DFT results

H/Si(111), neutral Ga atom on Si's site, 1.15 nm² cell by HSE06-D3(BJ)//r2SCAN+rVV10 (remark: r2SCAN+rVV10 missed its lab check) → segregation energy from the eighth atomic layer to the top atomic layer (negative if favourable) 0.23 eV, segregation energy from the eighth atomic layer to the second atomic layer (negative if favourable) 0.12 eV, segregation energy from the eighth atomic layer to the third atomic layer (negative if favourable) -0.01 eV, segregation energy from the eighth atomic layer to the fourth atomic layer (negative if favourable) 0.01 eV, segregation energy from the eighth atomic layer to the top atomic layer, with that site's H gone to the gas as ½ H2 (negative if favourable) -0.25 eV
H-covered diamond(111), neutral Ge atom on C's site, 0.88 nm² cell by rev-vdW-DF2//r2SCAN+rVV10 (remark: r2SCAN+rVV10 missed its lab check) → segregation energy from the eighth atomic layer to the top atomic layer (negative if favourable) -2.70 eV, segregation energy from the eighth atomic layer to the second atomic layer (negative if favourable) -1.80 eV, segregation energy from the eighth atomic layer to the third atomic layer (negative if favourable) -0.72 eV, segregation energy from the eighth atomic layer to the fourth atomic layer (negative if favourable) -0.14 eV
c(4×4)β reconstruction of clean GaAs(001), neutral C atom on As's site, 1.28 nm² cell by rev-vdW-DF2//r2SCAN+rVV10 (remark: r2SCAN+rVV10 missed its lab check; may include the trapping of the dopant's carrier) → segregation energy from the eighth atomic layer to the top atomic layer (negative if favourable) 0.44 eV, segregation energy from the eighth atomic layer to the second atomic layer (a fourfold site next to two anions) (negative if favourable) 0.12 eV, segregation energy from the eighth atomic layer to the second atomic layer (a threefold site next to one anion) (negative if favourable) 0.29 eV, segregation energy from the eighth atomic layer to the fourth atomic layer (negative if favourable) -0.34 eV, segregation energy from the eighth atomic layer to the sixth atomic layer (negative if favourable) 0.06 eV
H-covered Si(111), neutral P atom on Si's site, 1.15 nm² cell by RPBE//r2SCAN+rVV10 (remark: r2SCAN+rVV10 missed its lab check) → segregation energy from the eighth atomic layer to the top atomic layer (negative if favourable) 0.13 eV, segregation energy from the eighth atomic layer to the second atomic layer (negative if favourable) -0.02 eV, segregation energy from the eighth atomic layer to the third atomic layer (negative if favourable) 0.02 eV, segregation energy from the eighth atomic layer to the fourth atomic layer (negative if favourable) 0.02 eV, segregation energy from the eighth atomic layer to the top atomic layer, with that site's H gone to the gas as ½ H2 (negative if favourable) -0.73 eV